Simulation summary

Hf$_{2}$WZrN$_{4}$ in P-3m1 was studied in PET-OMat-S (machine-learned potential), where its enthalpy of formation equals -1.09 eV/atom.
Within DFT-PBE, NiB$_{3}$C in P2$_{1}$/c is found to have an enthalpy of formation of 0.18 eV/atom.
Within DFT-PBE, a nanosheet of PbO is found to have an enthalpy of formation of -1.10 eV/atom.
Within vdW-DF-C09, NbTiHfN$_{3}$ in Imm2 is found to have an enthalpy of formation of -1.98 eV/atom.
Mn2Co2PdNi3 in Pmm2 was studied in WC, where its enthalpy of formation equals -0.02 eV/atom.
Nb$_{4}$CN$_{3}$ in Pmmm was studied in DFT-PBEsol, where its enthalpy of formation equals -1.08 eV/atom.
Within DFT-PBE, In$_{3}$NTe$_{3}$ in P-62m is found to have an enthalpy of formation of 0.16 eV/atom.
Within DFT-r2SCAN, TiZrBa$_{2}$O$_{6}$ in P4/mmm (started as P4/mmm) (remark: doubtful: it includes the strain energy of another functional's geometry) is found to have an enthalpy of formation of -3.50 eV/atom.
Within DFT (LDA), Co$_{2}$ZnSe$_{4}$ in Fd-3m (remark: doubtful: it includes the strain energy of another functional's geometry) is found to have an enthalpy of formation of -0.39 eV/atom.
VTaO$_{5}$ in I4mm was studied in DFT-r2SCAN (remark: doubtful: it includes the strain energy of another functional's geometry), where its enthalpy of formation equals -2.57 eV/atom.
WHf$_{2}$ in Cmmm was studied in DFT-PBE (remark: doubtful: it includes the strain energy of another functional's geometry), where its enthalpy of formation equals 0.20 eV/atom.
V$_{2}$Ti in Fd-3m was studied in DFT-PBEsol, where its enthalpy of formation equals 0.09 eV/atom.
ordered Hf$_{0.25}$Zr$_{0.75}$S$_{2}$ in I-42m was studied in DFT-PBE, where its enthalpy of formation equals -1.35 eV/atom.
Mn$_{2}$CrPO$_{7}$ in Cm was studied in PBE+U, where its enthalpy of formation equals -2.29 eV/atom.
Within rev-vdW-DF2, GeSi6C7 in R3m is found to have an enthalpy of formation of 0.63 eV/atom.
B$_{2}$PSb in R3m was studied in PET-MAD-S 1.6 (machine-learned potential), where its enthalpy of formation equals 0.06 eV/atom.